| Compound | Space group | System | Method | Result |
|---|---|---|---|---|
| Mo4SSe7 | Pm | Sb substituting for Se (site 5 of 7), 1 in 14 | rev-vdW-DF2 | a 5.699 Å; b-axis lattice constant 3.291 Å; unit-cell parameter c 13.04 Å; avg. dopant–NN distance (3 neighbors) 2.783 Å; ΔV/V (per-atom volumes) 1.067 % |
| trigonal HfSTe | P3m1 | P dopant on a S site (P_{S}), 1-in-9 replacement | r2SCAN+D3(BJ) | a 3.768 Å; unit-cell parameter c 6.403 Å; avg. dopant–NN distance (3 neighbors) 2.506 Å; ΔV/V (per-atom volumes) -0.496 % |
| MoSSe | P-6m2 | Cl substituting for Se (site 1 of 2), 1 in 12 | PBE+D3(BJ) | a 3.207 Å; unit-cell parameter c 24.76 Å; avg. dopant–NN distance (3 neighbors) 2.484 Å; ΔV/V (per-atom volumes) -0.537 % |
| Sn3Ge5 | Pmc21 | - | PBEsol | a 4.247 Å; b-axis lattice constant 7.364 Å; unit-cell parameter c 13.88 Å |